Simulation summary

r²SCAN+rVV10 run on AlK₆P₃ [P2₁/m, no. 11] finished: EFG tensor eigenvalue Vzz for Al = 5.33 ×10²¹ V/m², η of the EFG at Al = 0.17, size of the Al NMR quadrupolar coupling CQ = 18.9 MHz, Al NQR frequency ν_NQR (highest line) = 5.64 MHz
r²SCAN+U run on kutnohorite C₂CaMnO₆ finished: K/G = 2.48, P-wave velocity VP = 6.82 km/s, sound velocity vT (shear mode) = 3.49 km/s, average sound velocity = 3.91 km/s, Debye temperature θD = 520 K, theoretical minimum κL = 1.5 W/m-K
r²SCAN shifted to the HSE06 gap run on Ce₂Cl₂O₁₇Te₇ [P2/c, no. 13] finished: refractive index in the long-wavelength limit = 2.10, high-frequency dielectric constant = 4.39, RI at 589 nm = 2.20, Δn(λ → ∞) = 0.067, refractive-index anisotropy at 589 nm = 0.068, Abbe's number = 11
r²SCAN+rVV10 run on CdHg₂SeTe₂ [Cmc2₁, no. 36] finished: Fermi-level DOS projected onto Hg 5d orbitals (per eV per Hg atom) = 0.00, Fermi-level DOS projected onto Cd 4d orbitals (per eV per Cd atom) = 0.00, Fermi-level DOS projected onto Te 5s orbitals (per eV per Te atom) = 0.00, Fermi-level DOS projected onto Te 5p orbitals (per eV per Te atom) = 0.003, Fermi-level DOS projected onto Se 4p orbitals (per eV per Se atom) = 0.002
r2SCAN meta-GGA run on KSbBr2F4 [P42/m] finished: potassium 3p occupation number per atom = 6.0, barycentre of the filled part of the K 3p band referenced to the valence band edge Ev = -10.91 eV, antimony 5s occupation number per atom = 0.9, barycentre of the filled part of the Sb 5s band referenced to the valence band edge Ev = -8.55 eV, antimony 5p occupation number per atom = 1.1, barycentre of the filled part of the Sb 5p band referenced to the valence band edge Ev = -4.61 eV
r²SCAN+rVV10 run on AgCl₆ScTl₂ [I4/m, no. 87] finished: calculated Eg^dir = 3.33 eV, bandgap calculated with spin–orbit coupling (SOC) = 3.24 eV
r2SCAN meta-GGA run on VMo3 [Fm-3m] finished: ε2^inter(3 eV) = 23, ε2^inter(5 eV) = 16
r2SCAN meta-GGA run on double perovskite MgMoO₆Sr₂ [P2₁/c, no. 14] finished: average electron effective mass = 1.30 m_0